[HSE06] (101)-oriented yttrium orthoscandate surface in Ibca, no. 73, ScO2-terminated, with O beneath, from the bulk band edges: electron affinity = 0.3 eV
[r2SCAN+rVV10 with HSE06 band edges] Cu2 K1 Nb1 Se4 in Ama2, no. 40, selenium vacancy, Wyckoff site 4b, x = 0.25, y = 0.29, z = 0.49, growth conditions minimizing the defect formation energy (remark: further charges may be stable): formation energy with Fermi level in mid gap = 2.76 eV
[r2SCAN] (0001)-oriented Ca1 O6 Ru2 surface in P-31m, no. 162, terminated by half a plane of Ca, with 3 O beneath, from the bulk band edges: electron affinity = 5.5 eV
[r2SCAN+rVV10 with HSE06 band edges] Cd1 Hg1 Te2 in P3m1, no. 156, lanthanum substitutional on mercury, under the most favorable growth conditions for the defect: formation energy with Fermi level in mid gap = 1.19 eV
[r2SCAN+rVV10] (100)-oriented Ir1 La4 S1 Se2 surface in P2/m, no. 10, terminated by half a plane of SeS, with La beneath: surface energy = 1.2 J/m²
[r2SCAN] (112)-oriented Ca2 Ni4 P3 Zn1 surface in P-4m2, no. 115, NiP-terminated, with Ca2Ni2ZnP beneath: work function = 3.8 eV
[r2SCAN] (112)-oriented tetragonal scheelite lutetium orthoniobate surface, O-terminated, with 2 O beneath: surface energy = 1.2 J/m²
[r2SCAN with HSE06 band edges] Al2Se3 in Cc, Al vacancy, site 4a at 0.16 0.4 0.49, in the growth that favours it most (remark: further charges may be stable): formation energy with Fermi level at valence band top (charge +3) = 1.99 eV, formation energy with Fermi level at valence band top (charge +2) = 1.57 eV, formation energy with Fermi level at valence band top (charge +1) = 1.64 eV, formation energy with Fermi level at valence band top (charge 0) = 1.99 eV, formation energy with Fermi level at valence band top (charge -1) = 2.26 eV, formation energy with Fermi level at valence band top (charge -2) = 3.79 eV
[HSE06] zirconium(IV) oxide in P4_2/nmc, no. 137, copper substitutional on zirconium (remark: further charges may be stable): zero phonon line (hole capture at charge -3) = 3.83 eV, relaxation energy (hole capture at charge -3) = 1.21 eV, mean phonon energy (hole capture at charge -3) = 56 meV, lower bound on the Huang Rhys factor (hole capture at charge -3) = 21.5, classical barrier to nonradiative capture (hole capture at charge -3) = 1.41 eV, emission peak if radiative (hole capture at charge -3) = 2.62 eV
[HSE06] Cu2BeSiS4 in I-42m, F on S's site: transition level above valence band (+1/-1) = 1.05 eV, transition level below conduction band (+1/-1) = 1.66 eV
[r2SCAN+rVV10] InAs0.889Sb0.111 in F-43m, random alloy: energy of formation = -0.3 eV per atom
[r2SCAN with HSE06 band edges] Nd1 O6 Sr2 Ta1 in P2_1/c, no. 14, nitrogen substitutional on oxygen, crystallographic site 4e, x/a = 0.37, y/b = 0.27, z/c = 0.56: emission width at 300 K (electron capture at charge 0) = 0.70 eV